First-principles data

Compound, Symmetry, System, Functional, Result
AlSc2In, "P4/mmm, tetragonal", -, BEEF-vdW, electronic density of states near the Fermi level (within about 0.2 eV) 0.907 states/eV per atom; average v_F 2.880 10⁵ m/s
Nb2Co, "I4/mcm, tetragonal", -, LDA (VWN), electronic density of states near the Fermi level (within about 0.2 eV) 0.920 states/eV per atom
MgPd2As, "Fm-3m, cubic", on the lattice of MgPd2Sb, HSE06, electronic density of states near the Fermi level (within about 0.2 eV) 0.301 states/eV per atom; average v_F 7.928 10⁵ m/s
LaIr5Al2, "I4/mmm, tetragonal", -, SG4, electronic density of states near the Fermi level (within about 0.2 eV) 0.512 states/eV per atom; G_VRH 115.4 GPa; Young's modulus (Voigt–Reuss–Hill average) 295.1 GPa; single-crystal elastic constant C11 360.4 GPa; single-crystal elastic constant C12 145.3 GPa; single-crystal elastic constant C13 161.0 GPa
WZrSi2, P21/m, on the lattice of WTiSi2, PBEsol, electronic density of states near the Fermi level (within about 0.2 eV) 0.393 states/eV per atom
TiRh2, "Cmmm, orthorhombic", -0.5% biaxial strain in the (001) plane, r2SCAN, electronic density of states near the Fermi level (within about 0.2 eV) 0.649 states/eV per atom; strain energy 0.737 meV per atom; ⟨σ_∥⟩ (tension positive) -1.747 GPa
Co2PdSn4, "R-3m, rhombohedral", -, PBEsol, electronic density of states near the Fermi level (within about 0.2 eV) 0.590 states/eV per atom
alpha′-Ag3In, Pm-3m, +0.5% uniaxial strain along [111], HSE06, electronic density of states near the Fermi level (within about 0.2 eV) 0.245 states/eV per atom; average v_F 14.22 10⁵ m/s